Calculations on F substituting for Te in rhombohedral As1 Si1 Te3 in R-3 with r2SCAN+rVV10 with HSE06 band edges (remark: further charges may be stable) yield a transition level above valence band (+1/-1) of 0.50 eV, a transition level below conduction band (+1/-1) of 0.53 eV, a transition level above valence band (-1/-3) of 0.65 eV and a transition level below conduction band (-1/-3) of 0.38 eV.
With r2SCAN with HSE06 band edges, we obtain for Li substituting for Mg in orthorhombic magnesium tungsten nitride (Mg3WN4) in Pmn21 (on the 2a site, fractional coordinates 0, 0.16, 0) (remark: further charges may be stable) a transition level above valence band (0/-1) of 0.90 eV and a transition level below conduction band (0/-1) of 3.93 eV.